{"compound": "2H-WSe2", "space_group": "P63/mmc", "system": "Nb on W's site next to a vacancy of Se, 2H polytype, at the measured lattice, charge -1", "method": "r2SCAN", "remark": "such values missed their lab check, which had only other elements", "Se 3d binding-energy shift from the defect-free crystal in the initial-state approximation (average of 2 atoms 4.1 Å from the defect center) [eV]": -0.33, "W 4f binding-energy shift from the defect-free crystal in the initial-state approximation (average of 2 atoms 4.2 Å from the defect center) [eV]": -0.42}
{"compound": "MoSi2 deposition via Mo(PF3)6(g) + Si2H6(g) → MoSi2(s) + 6 PF3(g) + 3 H2(g)", "method": "optB88-vdW//rev-vdW-DF2", "remark": "this method missed its lab check, putting depositions too far uphill", "Gibbs free energy change at 200 °C for gaseous reactants and products each at 1 bar [eV]": -3.75, "Gibbs free energy change at 300 °C for gaseous reactants and products each at 1 bar [eV]": -4.76, "Gibbs free energy change at 400 °C for gaseous reactants and products each at 1 bar [eV]": -5.76}
{"compound": "cubic diamond (carbon)", "system": "substitutional gold impurity, charge -2, spin 1/2, about Cs symmetry, nucleus: C with 3 C at 1.48 to 1.49 Å and 1 Au at 1.92 Å, with the most spin", "method": "r2SCAN on HSE06 geometries", "remark": "in a test radical the isotropic part was over 25% off the all-electron value", "¹³C Fermi contact term a [MHz]": 75.5, "dipolar ¹³C hyperfine coupling constant T (A∥ = a_iso + 2T) [MHz]": 41.3}
{"compound": "monoclinic Al7BN8", "space_group": "Cm", "system": "vanadium at the boron position, an ordered alloy", "method": "G0W0 from r2SCAN + r2SCAN relaxation energies", "remark": "less sure for a partly filled d or f shell; the host's gap may be too narrow; not converged with the cell's size; not checked against measurements", "(1+/2+) charge transition level above the VBM [eV]": 1.67}
{"compound": "the reaction SiCl4* → SiCl3* + Cl* on Si-terminated tetragonal WSi2(112) precovered with 14.5 Si per nm²", "system": "1.24 nm² cell", "method": "RPBE//rev-vdW-DF2", "remark": "an adsorbed state may be short-lived; the search may have missed a lower arrangement of the layer; the saddle is mainly another motion than the bond's breaking; the reactant is unbound in this method, so this means little", "energy barrier for the surface reaction from the adsorbed initial state [eV]": 0.66}
{"compound": "uncovered Re(0001) surface", "system": "reaction N2H4 → NHNH2* + H* (dissociative adsorption), 1.05 nm² cell", "method": "RPBE//r2SCAN+rVV10", "remark": "not checked against measurements", "E_ads before reaction (negative = bound) [eV]": -0.70, "reaction energy relative to the separated reactants [eV]": -1.60}
{"compound": "amorphous oxide of In and Zn in the atomic ratio 1:1", "system": "O atom (bonded to 4 In; 3.97 Å from the defect) at an O vacancy with one H 2.3 Å away (charge -1; as H on metal; the missing O was bonded to 1 In and 3 Zn; the metals nearest to the vacant site are In at 1.9 Å, Zn at 2.0 Å, Zn at 2.2 Å, Zn at 2.2 Å and In at 3.0 Å)", "method": "r2SCAN", "remark": "not checked against measurements; a learned potential made the glass; it may ionize in a larger cell; metals trap two of the electrons, and in HSE06 such forms are almost never as stable as charge +1; without the cell's charged background, about 0.2 eV higher per unit of positive charge; with the core hole its sign may differ", "ΔEB(O 1s, initial state) with respect to the pristine-film O average [eV]": -0.39, "initial-state ΔBE(O 1s) vs. the same atom without the defect [eV]": -0.21}
{"compound": "amorphous La2Si2O7", "system": "reaction Si-O + HF → Si-F + H-O of one molecule with one Si-O bond, lowest found in a search over such bonds", "method": "r2SCAN+rVV10", "remark": "this method missed its lab check on reaction energies; a learned potential made the glass; the search is unsure in glasses with a metal", "overall reaction energy from the free gas molecule and guest-free glass to the product (negative if downhill) [eV]": -1.39}
{"compound": "ZnO", "space_group": "P63mc", "system": "wurtzite structure, in uniaxial strain normal to (11-20), lateral lattice held", "method": "r2SCAN", "lowest phonon frequency at 12% tensile strain (small-supercell wavevectors, translational modes excluded, negative if imaginary) [THz]": 2.29, "lowest phonon frequency at 18% tensile strain (small-supercell wavevectors, translational modes excluded, negative if imaginary) [THz]": 1.99}
{"compound": "GaN(0001) with every top Ga capped, three quarters by OH and one quarter by H2O", "system": "recoil ejection of H2O from the surface, kick along the outward normal to the group H2O as a whole, which has 1 O-Ga bond to the surface and whose O lies 0.52 Å below the highest atom, 1.05 nm² cell at 0 K", "method": "HSE06 on r2SCAN geometries", "remark": "not checked against measurements", "ΔE for removal of neutral H2O to infinity (all atoms frozen) [eV]": 2.50}
{"compound": "monoclinic ZrO2", "space_group": "P21/c", "system": "vacancy on O's site, fourfold O site, neutral, 1e20 defects/cm³, 300 K, relaxation-time approximation", "method": "PBEsol (partly with r2SCAN force constants) + T-matrix and Boltzmann transport", "remark": "the same calculation in r2SCAN missed its lab check; the host's anharmonic force constants fit less well than usual; a lower structure may have been missed; this charge state may not be the stable one", "upper cutoff frequency for 50% of the cumulative phonon thermal conductivity [THz]": 2.8, "cutoff phonon mean free path for 50% accumulation of κ_lat [nm]": 26}
{"compound": "beta-Si3N4 (0001) (clean surface)", "system": "F atom (bonded to Si of the surface; one of 3 alike) of reacted NF3 (split into N (on N) and 3 × F (on Si)), coverage 0.67 per nm²", "method": "PBEsol ΔSCF on r2SCAN+rVV10 geometries", "remark": "not checked against measurements; the surface is metastable, as it has a lower form; other products may be lower", "F 1s core-level shift (CLS) from the line of F bound to N in gas-phase NF3 [eV]": -3.27}